First-principles data

formula	space group	system	functional	cutoff frequency for 50% of the phonon heat transport in 100 nm grains [cm-1]	cutoff frequency for 90% of the phonon heat transport in 100 nm grains [cm-1]
Cu2ZnSiSe4	I-4	at 600 K	r²SCAN	41	84